* α-cristobalite SiO2 (101) with a trimethylsiloxy grafting density of 2.4 nm⁻² and a surface OH density of 2.4 nm⁻², Mo atom (bonded to 5 Cl, and to O of the surface) of intact adsorbed MoCl5, coverage 0.61 per nm²: PBEsol ΔSCF on r2SCAN+rVV10 geometries (remark: not checked against measurements; one of several forms of this termination; less sure, as electrons probably drifted into a level that the hole pulls down; about the mean of a spin-split line; functionals disagree widely; less sure for a transition metal in a compound) Mo 3d5/2 binding energy shift referenced to Mo bonded to 6 C in gaseous molybdenum hexacarbonyl 1.95 eV
* fluorine-terminated anatase TiO2(101) with 5.2 terminal and 5.2 bridging F atoms per square nanometre, Mo atom (in Cl2MoO2; bonded to 2 O and 2 Cl, and to 2 F of the surface) of reacted MoO2Cl2 (turned into Cl2FMoO2 (with F from the slab, on F and Ti)), coverage 0.86 per nm²: r2SCAN ΔSCF on r2SCAN+rVV10 geometries (remark: not checked against measurements; other products may be lower; less sure, as electrons probably drifted into a level that the hole pulls down; less sure for a transition metal in a compound) binding-energy shift ΔE_B of the Mo 3d5/2 level from that of Mo bound to 2 O and 2 Cl in gaseous MoO2Cl2 0.33 eV, final-state contribution to the Mo 3d5/2 core-level shift relative to Mo bonded to 2 O and 2 Cl in gas-phase MoO2Cl2 -1.80 eV